DFT results

a-SiO2 slab with 4.1 surface OH per nm², reaction Ru(PhEt)(Et-chd) → Ru(PhEt)* + Et-chd (Ru(PhEt)(Et-chd) = (1-ethyl-1,4-cyclohexadiene)(ethylbenzene)ruthenium) at a full inhibitor layer of bis(dimethylamino)dimethylsilane (bound by SiMe2(NMe2)2 + H* → SiC4H12N* + C2H7N; 2.1 per nm²), less one molecule per cell,, slab cell with a surface area of 1.45 nm² by rev-vdW-DF2//r2SCAN+rVV10 (remark: not checked against measurements; from a constrained structure, not a true saddle; one patch of a glass that a learned potential made; the constraint may raise the top; the products lie above the transition state; the reference layer relaxed to a lower form; the slab has a lower form) => apparent activation energy relative to the separated reactants 2.46 eV, increase in TS energy caused by the inhibitor, relative to the uninhibited surface, each at its best site 2.05 eV
a-Al2O3 slab with 7.2 surface OH per nm², reaction HCOOH → O2CH* + H* (by O-H scission), slab cell with a surface area of 1.11 nm² by ωB97M-V//r2SCAN+rVV10 (remark: r2SCAN+rVV10 missed its lab check on barriers; one patch of a glass that a learned potential made; the slab has a lower form) => apparent activation energy relative to the separated reactants -0.98 eV
W(110) (clean surface), reaction Zr(NMe2)4 → Zr(NMe2)3* + NMe2* (Zr(NMe2)4 = tetrakis(dimethylamido)zirconium) at a full inhibitor layer of acetic acid (bound by AcOH → C2H3O2* + ½ H2; 7.4 per nm²), less one molecule per cell,, slab cell with a surface area of 1.48 nm² by r2SCAN+rVV10 (remark: not checked against measurements; a higher saddle may lie on the way; from a constrained structure, not a true saddle; the inhibitors move aside, over an unknown barrier) => apparent activation energy relative to the separated reactants 2.27 eV, activation energy from the adsorbed state 2.83 eV, increase in TS energy caused by the inhibitor, relative to the uninhibited surface, each at its best site 5.98 eV
amorphous Si3N4 with 4.3 NH2 and 4.3 NH per nm², reaction N-H* + Hf(NMe2)4 → N-Hf(NMe2)3* + HNMe2 (Hf(NMe2)4 = tetrakis(dimethylamido)hafnium) at a full inhibitor layer of benzotriazole (bound by benzotriazole + NH2* → C6H4N3* + NH3; 3.4 per nm²), less one molecule per cell,, 1.16 nm² cell by rev-vdW-DF2//r2SCAN+rVV10 (remark: not checked against measurements; its edge-sharing tetrahedra may be unusually reactive; one patch of a glass that a learned potential made; the slab has a lower form) => apparent activation energy relative to the separated reactants 0.86 eV, activation energy from the adsorbed state 1.74 eV, increase in TS energy caused by the inhibitor, relative to the uninhibited surface, each at its best site 1.49 eV, reaction energy with the products still adsorbed, referenced to the separated reactants 0.70 eV, energy of the separated products relative to the separated reactants 0.21 eV
a-HfO2 slab with 6.7 surface OH per nm², reaction HfCl4 → HfCl3* + Cl* at a full inhibitor layer of acetic acid (bound by AcOH + OH* → C2H3O2* + H2O; 6.7 per nm²), slab cell with a surface area of 1.19 nm² by optB88-vdW//r2SCAN+rVV10 (remark: not checked against measurements; from a constrained structure, not a true saddle; one patch of a glass that a learned potential made; other bonds change too) => apparent activation energy relative to the separated reactants 2.93 eV, activation energy from the adsorbed state 4.49 eV, increase in TS energy caused by the inhibitor, relative to the uninhibited surface, each at its best site 4.93 eV
Ru(0001) (clean surface), reaction Ru(EtCp)2 → C14H17Ru* + H* (by C-H scission; Ru(EtCp)2 = bis(ethylcyclopentadienyl)ruthenium) at a full inhibitor layer of pyridine (bound by pyridine → pyridine*; 2.5 per nm²), slab cell with a surface area of 1.57 nm² by optB88-vdW//r2SCAN+rVV10 (remark: not checked against measurements; other bonds change too; the inhibitors move aside, over an unknown barrier) => apparent activation energy relative to the separated reactants 0.36 eV, activation energy from the adsorbed state 1.43 eV, increase in TS energy caused by the inhibitor, relative to the uninhibited surface, each at its best site 2.04 eV, reaction energy with the products still adsorbed, referenced to the separated reactants -0.32 eV